{"formula": "cubic perovskite PbSnO3", "sg": "Pm-3m", "case": "neutral missing lead atom, 40-atom supercell", "xc": "PBEsol", "average outward breathing displacement of the defect's nearest neighbours [angstrom]": 0.157, "greatest distance moved by any host atom [angstrom]": 0.157}
{"formula": "NiPS3", "sg": "C2/m", "case": "neutral missing nickel atom, 30-atom supercell", "xc": "rVV10", "average outward breathing displacement of the defect's nearest neighbours [angstrom]": 0.105, "greatest distance moved by any host atom [angstrom]": 0.136}
{"formula": "RuAl", "sg": "R-3m", "case": "neutral missing ruthenium atom, +1% biaxial strain in the (111) plane, 32-atom supercell", "xc": "PBEsol", "average outward breathing displacement of the defect's nearest neighbours [angstrom]": 0.010, "greatest distance moved by any host atom [angstrom]": 0.016}
{"formula": "GaAlAsSb", "sg": "Pm", "case": "neutral Al-on-Sb antisite (site 2 of 2), 32-atom cell", "xc": "PBEsol", "average outward breathing displacement of the defect's nearest neighbours [angstrom]": -0.144, "greatest distance moved by any host atom [angstrom]": 0.344}